DFT results

HSE06-D3(BJ)//r²SCAN+rVV10 gives the reaction Cl* + H* → HCl(g) (recombinative desorption; both atoms leave one Ge atom) with both atoms from the first of two neighbouring top atoms that aren't dimerised (GeH-Cl and GeH-H) on otherwise H-covered Si(001)-2×1, with its top two layers of Ge (2.36 nm² cell) (remark: not checked against measurements) a reaction energy with products at infinite separation of 1.42 eV, a surface reaction energy excluding product desorption of 1.18 eV and a desorption energy E_des (gaseous product) of 0.25 eV.
r2SCAN gives the Mo-P pair (Mo on Cu's site and P on Cu's site) in Cu in Fm-3m (108-site supercell, 2.43 Å apart, on lattice sites 2.53 Å apart, sharing 4 host neighbours) (remark: this method missed its lab check on indium's pairs in Cu and Ag) a pair binding energy (positive when binding is favorable) of 0.437 eV.
harmonic transition-state theory on r²SCAN+rVV10//rev-vdW-DF2 gives the RhSi(011) surface process RhF₆* + SiCl₃* → RhF₅* + SiCl₃F* (terminating layer Si, MnP-type crystal, axis order b < a < c) (remark: the same calculation in rev-vdW-DF2 missed its lab check on barriers; no saddle, as the path falls straight to the products; further bonds break past the saddle) a log10 k_fwd (s⁻¹ per site, unit coverages) at 200 °C of 3.1, a log10 k_fwd (s⁻¹ per site, unit coverages) at 300 °C of 4.6, a log10 k_fwd (s⁻¹ per site, unit coverages) at 400 °C of 5.6 and a log₁₀(k_−1/s⁻¹), reverse step, per site with θ = 1 for each reacting adsorbate, T = 300 °C of -11.5.
LAK ΔSCF on r²SCAN geometries gives an In atom (neighbours O at 2.05, 2.19, 2.23, 2.24 and 2.37 Å; H at 1.78 Å; nearest metal Zn at 3.14 Å; 1.78 Å from the defect) at interstitial H (charge -1; as H on metal; nearest metals In at 1.8 Å, In at 2.0 Å, In at 2.9 Å, Zn at 3.0 Å and Zn at 3.0 Å) in a-In–Ga–Zn–O with cation ratio In:Ga:Zn = 1:1:2 (remark: not checked against measurements; a learned potential made the glass; usually not the lowest form at this charge; includes a lasting rearrangement of the glass; without the cell's charged background, about 0.2 eV higher per unit of positive charge) an In 3d chemical shift in binding energy, referenced to the average of all In sites in the defect-free film of -0.84 eV.